Calculated properties

| Formula | Symmetry | Case | Method | Result |
|---|---|---|---|---|
| WSnS₂Se₂ | P3m1 | - | SCAN | N(E) within ~0.2 eV of E_F 0.236 states/eV per atom |
| HfNb₂MoC₄ | C2/m | -0.75% uniaxial deformation along [001] | MS-PBEl | N(E) within ~0.2 eV of E_F 0.411 states/eV per atom; total energy per atom referenced to zero strain 0.825 meV atom⁻¹; stress along the uniaxial loading direction (positive for tension) -3.014 GPa |